Calculated properties

- tetragonal Al8 Ga1 In3 Y4 (#139): PBEsol longitudinal sound velocity vl (polycrystalline) 5.321 km/s, speed of sound (shear waves, polycrystal) 3.225 km/s, Debye temperature (elastic) 391.1 K
- monoclinic Bi3 Sb3 Te8 (#12): AM05 (remark: doubtful: it includes the strain energy of another functional's geometry) ΔHf -0.12 eV per atom